First-principles data

diffusion of the pair of substitutional Ru and a vacancy on Al sites along the Σ5 (310)[001] symmetric tilt grain boundary in CsCl-type IrAl by PBEsol (remark: not checked against measurements; not relaxed in its magnetic state) => defect segregation energy, E<sub>seg</sub>, from the IrAl bulk to the boundary (negative for attraction) -0.86 eV
cubic InP (F-43m), point defect Sb<sub>i</sub>, in the lowest-energy configuration along its migration path by PBEsol (remark: a rival form or path lies close; the same calculation in r2SCAN missed its lab check) => isotropic elastic dipole in charge state +3 with the Fermi level at the VBM (positive for lattice expansion) 17.0 eV
polar orthorhombic ZrO<sub>2</sub> (space group 29) with cation-site In at 6.25% and compensating O vacancies on 1.56% of the O sublattice, polar-phase (111) in-plane lattice, ε<sub>∥</sub> = +2%, this phase in its lowest-energy epitaxial orientation, single quasirandom Zr<sub>30</sub>In<sub>2</sub>O<sub>63</sub> supercell by r2SCAN+rVV10 (remark: not checked against measurements) => minimum pseudocubic lattice parameter 5.110 angstrom, intermediate pseudo-cubic cell parameter 5.123 angstrom, longest edge of the pseudocubic cell 5.322 angstrom
HfZrO<sub>4</sub> (Pc), N<sub>O</sub>–Sc<sub>Hf</sub> pair, polar orthorhombic phase, Hf and Zr in alternate (001) planes, charge +3, spin 1/2, on the O site with 2 Hf and 1 Zr at a mean 2.11 Å, about C1 symmetry, nucleus: Zr with 7 O at 2.09 to 2.31 Å, 3.06 Å from the atom with the most spin by PBEsol on HSE06 geometries => ⁹¹Zr quadrupole coupling constant C<sub>Q</sub> -42.1 MHz, N↑ − N↓ in the atom's Voronoi cell 0.013 electrons
α-cristobalite SiO<sub>2</sub>(101) surface with 4.9 single silanol groups per nm², band of the O-H stretch of OH bonded to Hf and Si (one mode per cell) at the reacting site after the step Hf-O-H* + Ti(OMe)4 → Hf-O-Ti(OMe)3* + MeOH (earlier: HfCl4 binds at O-H and loses Cl as HCl, then H2O replaces the grafted group's Cl with OH, releasing HCl (three times)), supercell cross-section 1.6 nm² by PBEsol (remark: not checked against measurements; the product may have lower forms) => infrared intensity I<sub>⊥</sub> (per cell, field perpendicular to the surface plane) 4.7 km/mol
amorphous HfO2 between TaN(001) electrodes with 4.8 more O per nm², Ta atom (bonded to 5 N at 1.90 to 2.42 Å; 1.9 Å from the defect's centre; in the electrode's outer plane) at an O vacancy (2.0 Å into the amorphous HfO2 from the electrode's outer plane) in a stack by PBEsol ΔSCF on r2SCAN geometries (remark: atoms' shifts narrowly missed their lab check; one small model of the interface; the stack has a lower, rebuilt form; includes a wider rearrangement of the stack; atoms move off their sites) => Ta 4f core-level shift relative to the same atom in the defect-free structure 0.09 eV, Ta 4f ΔBE, initial-state part (with defect minus without, same atom) -0.07 eV, final-state relaxation contribution to the Ta 4f BE shift vs. the same atom with no defect 0.16 eV
initially bare Mo(110), then modified (added N: 1.2 per nm²), recoil ejection of MoN from the surface, kick along the outward normal to the group MoN as a whole with ligands that it shared with its neighbours, which has 10 Mo-Mo and 3 N-Mo bonds to the surface and whose Mo lies 1.10 Å below the highest atom, 0.84 nm² cell at 0 K, one trajectory after a recoil of 9.319 eV, the departing fragment being the kicked atoms with any ligands that hung on them, less any that have broken away by r2SCAN molecular dynamics => out-of-plane kinetic energy of the departing fragment at 14.29 fs 7.00 eV, out-of-plane kinetic energy of the departing fragment at 28.73 fs 4.52 eV, out-of-plane kinetic energy of the departing fragment at 46.93 fs 4.80 eV, out-of-plane kinetic energy of the departing fragment at 63.65 fs 4.86 eV, out-of-plane kinetic energy of the departing fragment at 83.3 fs 2.80 eV, out-of-plane kinetic energy of the departing fragment at 114.18 fs 0.88 eV
amorphous mixed oxide of indium, gallium and zinc in the atomic proportions 1:2:1, Ga atom (bonded to 4 O at 1.79 to 1.95 Å), defect-free, melt-quenched sample 6 by HSE06 on r2SCAN geometries (remark: such values missed their lab check; a learned potential made the glass) => ⁷¹Ga quadrupolar coupling constant C_Q -24.9 MHz
hexagonal La<sub>2</sub>O<sub>3</sub> (P-3m1), point defect Co<sub>La</sub>, total magnetization (μB): 2 for q = -2, 1 for q = -3 by HISS (remark: it has rearranged away from the named sites; a lower electronic state was found; such values missed their lab check) => E(q = -2, R<sub>eq</sub> of q = -3) − E(q = -2, R<sub>eq</sub> of q = -2) 1.17 eV, Huang-Rhys parameter for charge state -2, from the relaxed geometry of charge state -3 41, effective harmonic phonon energy of the q = -2 potential energy curve in the -2/-3 configuration coordinate diagram 24 meV, E(q = -3, R<sub>eq</sub> of q = -2) − E(q = -3, R<sub>eq</sub> of q = -3) 1.09 eV, Huang-Rhys parameter for charge state -3, from the relaxed geometry of charge state -2 35, effective harmonic phonon energy of the q = -3 potential energy curve in the -2/-3 configuration coordinate diagram 26 meV
Si<sub>3</sub>H<sub>8</sub>* → SiH<sub>3</sub>SiHSiH<sub>3</sub>* + H* on Si-terminated tetragonal WSi<sub>2</sub>(112) with 9.6 preadsorbed Si atoms/nm², cell cross-section 1.24 nm^2 by harmonic transition-state theory on optB88-vdW//rev-vdW-DF2 (remark: the same calculation in rev-vdW-DF2 missed its lab check on clean surfaces' barriers) => log10 of the forward rate constant in s⁻¹ at 200 °C 8.4, log10 of the forward rate constant in s⁻¹ at 300 °C 9.0, log10 of the forward rate constant in s⁻¹ at 400 °C 9.4, log10 of the reactive sticking probability at 300 °C -0.6
amorphous Ga-Zn oxide (Ga:Zn = 1:1), O atom (bonded to 2 Ga and 1 Zn; 2.93 Å from the defect) at an O vacancy (charge 0; the missing O was bonded to 2 Ga and 1 Zn; nearest metals Zn at 1.5 Å, Ga at 1.6 Å, Ga at 2.5 Å, Zn at 3.0 Å and Ga at 3.3 Å) by r²SCAN (remark: not checked against measurements; a learned potential made the glass; with the core hole its sign may differ) => ΔE<sub>B</sub>(O 1s, initial state) with respect to the pristine-film O average 0.31 eV, initial-state ΔBE(O 1s) vs. the same atom without the defect 0.02 eV
4H-SiC, point defect Os<sub>Si</sub>, 4H polytype, charge -1, spin 1/2, on the hexagonal site of Si, about Cs symmetry, nucleus: Os with 4 C at 2.00 to 2.06 Å, part of the defect and with the most spin by DD-PBE0 on HSE06 geometries => N↑ − N↓ in the atom's Voronoi cell 0.348 electrons